Simulation summary

Calculations on a (0 1 0)-oriented surface of Ag₂TeS₂Se (space group Cmc2₁, No. 36) (d_slab = 12.6 Å) with HISS yield a calculated Eg (direct) of 2.560 eV. With r2SCAN, we obtain for a (101̄0)-oriented surface of Ca₆Ba (space group R3̄, No. 148) (d_slab = 14.2 Å) (remark: doubtful: it includes the strain energy of another functional's geometry) a surface energy γ of 0.5 J m⁻². Calculations on the point defect V_Si⁰ (site 4 of 7) in SnSi₁₃ (space group Imm2, No. 44) (Si-rich limit, 28-atom supercell) with r2SCAN yield an E_f of 2.6 eV. With r2SCAN+SOC, we obtain for Ta2MoGa (space group P4/mmm) an average DOS within approximately ±0.2 eV of the Fermi level of 0.570 states/eV per atom and an average Fermi velocity of 3.598 10⁵ m/s. Calculations on iron pernitride (space group Pnnm, No. 58) with PBEsol yield an average DOS within approximately ±0.4 eV of the Fermi level of 0.894 states/eV per atom. With r2SCAN, we obtain for a (112̄0)-oriented surface of Al₄NiPtRu₂ (space group R3̄m, No. 166) (d_slab = 8.4 Å) an average nearest-neighbor distance ⟨dNN⟩ of 2.502 Å, an extent of the slab's atomic coordinates along the surface normal of 6.477 Å and a separation of the closest pair of atoms of 2.431 Å. With HSE06, we obtain for NbTa₂TiC₄ (space group P4mm, No. 99) an average DOS within approximately ±0.2 eV of the Fermi level of 0.285 states/eV per atom. Calculations on NaCl-type erbium monosulfide with PBEsol (remark: not the ground state) yield an average Fermi velocity of 0.580 10⁵ m/s, a spin polarization ratio near the Fermi energy of -94.68 % and a largest local spin magnetic moment μ_spin of 2.342 μ_B. Calculations on the point defect Ge_Ga (site 1 of 2) in AlGaB₂N₄ (space group P3m1, No. 156) (25% Ge substitution) with r2SCAN+D3(BJ) yield a total spin magnetic moment of the cell of 1 μ_B and a largest local spin magnetic moment μ_spin of 0.217 μ_B. With HSE06, we obtain for the point defect V_As⁰ (site 3 of 8) in ordered Ga₀.₃₇₅Al₀.₆₂₅As (space group Pm, No. 6) (32-atom host supercell, chemical potentials taken from the elemental phases) (remark: doubtful: it includes the strain energy of another functional's geometry) an E_f of 4.4 eV. Calculations on RuRh2Co (space group P4/mmm) with r2SCAN yield an average DOS within approximately ±0.2 eV of the Fermi level of 0.913 states/eV per atom, an average Fermi velocity of 4.356 10⁵ m/s, a spin polarization ratio near the Fermi energy of -30.72 % and a largest local spin magnetic moment μ_spin of 2.184 μ_B. With r2SCAN+D3(BJ)-ATM, we obtain for the point defect Hᵢ⁰ in YCa₆Se₈ (space group Fm3̄m, No. 225) (30-atom supercell) an average DOS within approximately ±0.4 eV of the Fermi level of 0.286 states/eV per atom. With HSE06, we obtain for CdZn₂Mg₃Se₃Te₃ (space group Cm, No. 8) a mh* (harmonic average over directions) of 0.298 m_0 and an E_mix (ref. MgCdSeTe and MgZnSeTe, both R3m) of -1.275 meV per atom. Calculations on the point defect Cd_Ga in GaNbZr (space group I4/mmm, No. 139) (substituted fraction x = 1/10) with MACE-MPA-0 (machine-learned potential) yield a substitution energy E_sub of 1.9 eV. With r2SCAN+D3(BJ), we obtain for AlZn₄Ti₅ (space group P4/mmm, No. 123) an average DOS within approximately ±0.4 eV of the Fermi level of 0.532 states/eV per atom, a spin polarization ratio near the Fermi energy of 7.96 % and a largest local spin magnetic moment μ_spin of 0.863 μ_B. With HSE06, we obtain for a (0 1 0)-oriented surface of MgLiCl₂Br (space group P2₁/m, No. 11) (d_slab = 11.3 Å) an average nearest-neighbor distance ⟨dNN⟩ of 2.416 Å, an extent of the slab's atomic coordinates along the surface normal of 10.39 Å and a separation of the closest pair of atoms of 2.308 Å. Calculations on a (101̄0)-oriented surface of Ag₂LaLiP₂ (space group P3̄m1, No. 164) (d_slab = 14.8 Å) with PET-OMAD-S (machine-learned potential) yield a surface energy γ of 1.1 J m⁻². Calculations on the point defect Te_Ge in tetragonal germanium oxide (12.5% Te substitution) with HSE06 yield a cell parameter a of 4.502 Å, a lattice constant c of 2.932 Å, an avg. dopant–NN distance (6 neighbors) of 2.090 Å and an atomic volume change ΔΩ/Ω0 of 6.838 %. Calculations on InCuAgMg (space group F4̄3m, No. 216) with LDA yield an average DOS within approximately ±0.2 eV of the Fermi level of 0.210 states/eV per atom and an average Fermi velocity of 13.59 10⁵ m/s. With r2SCAN+D3(BJ), we obtain for the point defect Auᵢ⁰ in AuSe₆Br₂ (space group P1̄, No. 2) (27-atom supercell) a maximum host-atom displacement of 0.488 Å. With vdW-DF3-opt1, we obtain for the point defect In_Al (next to 6 Al, 3 Cu and 3 W) in Al₈Cu₂MoW (space group P312, No. 149) (substituted fraction x = 1/24) an average DOS within approximately ±0.4 eV of the Fermi level of 0.575 states/eV per atom. With PBEsol, we obtain for Al₂LaCaSi₂ (space group P3̄m1, No. 164) an average DOS within approximately ±0.4 eV of the Fermi level of 0.441 states/eV per atom. With HSE06, we obtain for YBiSe (space group P4/nmm) (remark: doubtful: it includes the strain energy of another functional's geometry) a ΔEf of -1.4 eV/atom. Calculations on the point defect V_Nb⁰ (4-fold site) in Nb₅Si₂P (space group Fmmm, No. 69) (32-atom supercell) with PBEsol+DMFT yield a maximum long-time d-shell magnetic moment in the paramagnetic phase of 0.076 μ_B and a max. d-shell μ_inst of 1.727 μ_B.